First-principles data

- interstitial O in amorphous In-Ga-Zn oxide (In:Ga:Zn = 2:1:2), at a site where it rests at charge 0 as a peroxide ion, with O bonded to Ga at 1.98 Å, In at 2.24 Å, and O bonded to Zn at 1.95 Å, Zn at 1.99 Å: r²SCAN (remark: a learned potential made the glass; not checked against measurements, and a related check on crystals missed; a single hole may be bound too weakly; one site in one model; a lower form of another sort isn't counted) E_c − ε(0/−1) 0.24 eV, ε(0/−1) − E_v 0.88 eV
- V_O defect in amorphous Ga-Zn oxide, Ga/Zn = 5/1, 174-atom supercell, sample 3: HISS (remark: a learned potential made the glass; not checked against measurements; corrected for the glass's own relaxation) +2/0 transition level depth below the conduction band edge, from the global-minimum site of each charge state 0.56 eV
- N on O's site in amorphous InGaZnO4 (cooled at 270 K/ps), at an O site originally bonded to Ga at 1.87 Å, Ga at 1.92 Å, In at 2.18 Å, Zn at 2.22 Å: HISS (remark: a learned potential made the glass; not checked against measurements, and a related check on crystals missed; a single hole may be bound too weakly; one site in one model; may include the glass's own relaxation) E_c − ε(+1/0) 1.30 eV, E_c − ε(0/−1) 1.34 eV, ε(+1/0) − E_v 1.87 eV, ε(0/−1) − E_v 1.84 eV
- N on O's site in amorphous In-Ga-Zn oxide (In:Ga:Zn = 4:1:1), at an O site originally bonded to In at 2.04 Å, In at 2.09 Å, In at 2.12 Å: DD-PBE0 (remark: a learned potential made the glass; not checked against measurements, and a related check on crystals missed; one site in one model) E_c − ε(+1/−1) 0.66 eV, ε(+1/−1) − E_v 2.37 eV
- H_O (one H on an O site) in amorphous In-Ga-Zn oxide with In:Ga:Zn = 5:1:6, site-averaged: HSE06 (relaxed in HSE06) (remark: a learned potential made the glass; not checked against measurements; the RPA puts such levels lower in energy; leaves out sites that trap nothing, so probably too deep for the whole film; some of its traps are shallow in r2SCAN, and may ionise in a larger cell) E_c − ε(+1/−1) -0.98 eV, (+1/-1) charge transition level below the conduction band minimum, after any downhill hop in each charge state -1.14 eV
- +2 charge state of a peroxide created by self-trapping of holes in a-In-Zn-O (In-to-Zn ratio of 2 to 1), at most a few Å from an O site at E_VBM, starting coordination 4 × Zn (r = 1.89, 1.90, 1.94, 2.02 Å): HSE06 (relaxed in HSE06) (remark: a learned potential made the glass; not checked against measurements, and a related check on crystals missed; one site in one model) E_c − ε(+2/0) 1.13 eV, ε(+2/0) − E_v 0.81 eV
- F on O's site in amorphous Ga2O3, at an O site originally bonded to Ga at 1.81 Å, Ga at 1.87 Å, Ga at 1.92 Å: HISS (remark: a learned potential made the glass; not checked against measurements; one site in one model; includes a lasting rearrangement of the glass) E_c − ε(+1/−1) 0.48 eV
- a-InGaZnO (In:Ga:Zn = 5:1:3) with one O atom replaced by N, on O site, pre-defect bond distances 2.10 Å to Zn and 2.10/2.12/2.33 Å to In: DD-PBE0 (remark: a learned potential made the glass; not checked against measurements, and a related check on crystals missed; a single hole may be bound too weakly; one site in one model) E_c − ε(+1/0) 1.27 eV, E_c − ε(0/−1) 1.30 eV, ε(+1/0) − E_v 1.73 eV, ε(0/−1) − E_v 1.70 eV